Simulation summary

an extra In atom in amorphous Ti47N33O20 (relaxed from the largest voids, mean over sites) was studied in DFT (r2SCAN) (remark: not checked against measurements; a learned potential made the glass; the glass settled further at some sites), where its solution energy relative to bulk In equals 1.52 eV. Zr on Al's site in Ta2AlC (space group P63/mmc) was studied in PBEsol on r²SCAN geometries (remark: not checked against measurements), where its defect formation energy of dissolved Zr, chemical potentials fixed by bulk Zr and bulk Al equals 0.85 eV. Within PBEsol on rescaled r²SCAN geometries, an interstitial iodine atom in Mo (space group Im-3m) (I dissolved from I2 gas into its most stable position, adjacent to 9 Mo, with off-site displacement of host Mo) (remark: not checked against measurements; the small cell strains the interstitial, raising its energy) is found to have a solution energy E_sol excluding zero-point energy of 10.29 eV and an impurity solution energy after r2SCAN zero-point correction of 10.33 eV. Within DFT (r2SCAN), interstitial I in TiSi (space group Pnma) (most stable site, I takes a site of Si and pushes that atom out, I next to 7 Ti and 4 Si, host Si displaced off the lattice sites, I taken from HI with release of H2) (remark: not checked against measurements; the lowest interstitial has a host atom off its site, which may take a high barrier to reach; in the undisturbed crystal it would dissolve less, bind to vacancies much more strongly and perhaps move faster; the small cell strains the interstitial, raising its energy) is found to have a solution energy E_sol excluding zero-point energy of 8.36 eV and a heat of solution with zero-point correction of 8.38 eV.